harmonic transition-state theory on RPBE//rev-vdW-DF2 run on decomposition of surface-bound BHF to surface-bound BF and hydrogen adatom on Rh(211) (remark: the saddle is mainly another motion than the bond's breaking) finished: log10 of the forward rate coefficient in s⁻¹ at 200 °C = 12.7, log10 of the forward rate coefficient in s⁻¹ at 300 °C = 12.7, log10 of the forward rate coefficient in s⁻¹ at 400 °C = 12.7, log10 of the reverse reaction rate per site in s⁻¹ at unit coverages and 300 °C = 1.6
r2SCAN+rVV10//rev-vdW-DF2 run on the reaction Mo(CH3C(CH2)(CH3)N)((CH3)3CN)* → Mo((CH3)3CN)* + CH3C(CH2)(CH3)N* on Si-terminated tetragonal MoSi2(112) (remark: the same calculation in rev-vdW-DF2 missed its lab check; a much lower path may exist; no saddle, and the path may rise further) finished: barrier along the proposed path, relative to the adsorbed reactant = 1.05 eV
optB88-vdW//rev-vdW-DF2 run on C5H5 overlayer on Si-terminated TaSi2(10-12), slab cell with a surface area of 2.04 nm² (remark: not checked against measurements; the surface itself rearranges) finished: E_f per adsorbate at 5.4 nm⁻² (average, referenced to CH4(g) and H2(g)) = 5.89 eV
scalar-relativistic CCSD(T) run on Mn + Zr system (two neutral atoms in free space), most stable electronic state found, E = 0 for the dissociated atoms (remark: not checked against measurements; less sure, as one determinant describes the pair poorly) finished: V(r = 1.3 Å) = 17.95 eV, V(r = 1.4 Å) = 9.267 eV, V(r = 1.5 Å) = 4.423 eV, V(r = 1.6 Å) = 2.383 eV, V(r = 1.8 Å) = 0.164 eV
rev-vdW-DF2 run on subsurface interstitial F under the Al-terminated γ-TiAl(110) surface, indices of the four-atom cell, 1.5 F atoms/nm², most stable site 2.15 to 5 Å deep finished: height of the fluorine atom over the uppermost atoms of the pristine surface = -4.03 Å, F–Al nearest-neighbour distance = 1.87 Å, F–Ti nearest-neighbour distance = 2.11 Å, AIM atomic charge q_F = -1.05 e
HISS run on a Si dangling bond (backed by two Si and one O) near the interface of Al2O3 on Si(001), 0.6 Å into the Si from interface 1, the upper (001) face of Si against Al2O3, total charge 0, reaction: Si-H + H2O → Si-OH + H2 (remark: one path at one site in one model; not checked against measurements) finished: E_rel of the initial state (ref. charge-neutral passivated site alone and free H2O) = -0.13 eV, relative energy of the transition structure (zero: neutral passivated defect alone + gaseous H2O) = 1.29 eV, energy of the reaction end point, taking the isolated charge-neutral passivated site plus H2O(g) as zero = -0.05 eV
ωB97X-D3(BJ) run on the gas-phase reaction SiCl3(CH2CH2CH3) + Si(NH2)4 → SiCl2(NH2)(CH2CH2CH3) + SiCl(NH2)3, second reactant: a molecular model of an amino group; surface modeled: silicon nitride finished: Si-N distance (new bond, first product) = 1.70 Å, Si-N Mayer BO (bond formed, product 1) = 1.28, charge on Si in the first product from Hirshfeld population analysis = 0.40 e, distance between the newly bonded Si and Cl atoms in the second product = 2.07 Å, Mayer bond order of the second product's new silicon–chlorine bond = 1.10, Hirshfeld charge on Si in the second product = 0.44 e
HSE06 on r2SCAN geometries run on low-density amorphous structure of InGaZnO4 at 5.53 grams per cubic centimetre, O atom (bonded to 1 In and 2 Ga; 3.32 Å from the defect) at interstitial H (charge +1; as a hydroxyl; nearest metals Ga at 2.3 Å, In at 2.8 Å, In at 2.9 Å, In at 3.2 Å and In at 3.3 Å) (remark: such values missed their lab check; a learned potential made the glass) finished: ¹⁷O quadrupole coupling C_Q (eQV_zz/h) = 4.75 MHz
r2SCAN meta-GGA run on amorphous Ga-Zn mixed oxide with a molar Ga-to-Zn ratio of 1:2, O atom (bonded to 1 Ga and 3 Zn at 1.93 to 2.03 Å), pristine, quenched model 1 (remark: such values missed their lab check; a learned potential made the glass) finished: ¹⁷O quadrupole coupling C_Q (eQV_zz/h) = 1.74 MHz, electric-field-gradient (EFG) asymmetry η = 0.62
scalar-relativistic LDA run on an isolated pair of neutral S and Ni atoms, lowest electronic state found, relative to the separate atoms (remark: not checked against measurements) finished: V(r = 0.5 Å) = 850.5 eV, V(r = 0.6 Å) = 486.7 eV, V(r = 0.7 Å) = 268.9 eV, V(r = 0.8 Å) = 149.1 eV, V(r = 0.9 Å) = 85.61 eV, V(r = 1 Å) = 50.65 eV
ωB97M-V//r2SCAN+rVV10 run on LaF3(0001), reaction La(py)* + 3 F* → La vacancy + LaF3(py)(g) (py = pyridine) at a top La atom (originally bonded to 9 F), 1.33 nm² cell (remark: not checked against measurements) finished: energy to desorb the etch product = 6.36 eV
HSE06 hybrid DFT run on disilicon dinitride oxide [Cmc2_1], substitutional Cu on the Si site (Cu_Si), charge -1, spin 1, about C1 symmetry, nucleus: Si with 1 O at 1.59 Å and 3 N at 1.74 Å, 3.06 Å from the atom with the most spin (remark: the isotropic part lacks core polarization) finished: A_iso(²⁹Si) = -5.75 MHz, A_dip(²⁹Si) (A∥ = A_iso + 2A_dip) = -1.20 MHz
r2SCAN meta-GGA run on amorphous Ga2O3 (a-Ga2O3), O atom (bonded to 3 Ga; 2.46 Å from the defect) at interstitial H (charge -1; as H on metal; nearest metals Ga at 1.5 Å, Ga at 2.3 Å, Ga at 3.0 Å, Ga at 3.4 Å and Ga at 3.5 Å) (remark: such values missed their lab check; a learned potential made the glass; usually not the lowest form at this charge; includes a lasting rearrangement of the glass) finished: ¹⁷O quadrupole coupling C_Q (eQV_zz/h) = 4.75 MHz, electric-field-gradient (EFG) asymmetry η = 0.59
r2SCAN+rVV10 run on unsupported (0001) nanosheet of 3 cation layers taken from the wurtzite polymorph of ZnO (P6_3mc), 2×2 cell, with 1 × (O²⁻ added on the positive face and O²⁻ taken off on the negative face) per 36 Å² cell (remark: not checked against measurements) finished: average cation Bader charge in cation layer 1 (counted from the positive polar surface) = 1.24 e, average cation Bader charge in cation layer 2 (counted from the positive polar surface) = 1.26 e, average cation Bader charge in cation layer 3 (counted from the positive polar surface) = 1.21 e
r2SCAN+rVV10 run on wurtzite GaN alloyed with La at 8.33% of the cation sites, (0001) layer biaxially strained by -1%, one Ga44La4N48 quasirandom cell, no configurational averaging (remark: not checked against measurements) finished: kt² = 1.6 %
HSE06-D3(BJ)//r2SCAN+rVV10 run on NH2/NH-terminated β-Si3N4(0001) (6.0 NH2/nm², 6.0 NH/nm²), etch step (*N)2(*NH)Ti(NH2) + HF(g) + H2O(g) → (*N)2(*NH)TiF + H2O(g) + NH3(g) (HF replacing NH2, with H2O as the proton's relay; Ti in place of the reacting Si atom), A_cell = 1.50 nm² (remark: not checked against measurements) finished: pre-reaction coadsorption energy of the two molecules (negative values indicate binding) = -1.27 eV, overall reaction energy (isolated reactants to isolated products) = -1.25 eV, adsorbed product complex energy with respect to the isolated reactants = -2.00 eV, energy to remove the two co-adsorbed product molecules to the gas phase = 0.75 eV